| Formula | Symmetry | System | Theory | Average volume per atom [Å³ per atom] |
|---|---|---|---|---|
| InAl5SbAs5 | P3m1 | at 1 GPa | PET-OMAD-S (machine-learned potential) | 24 |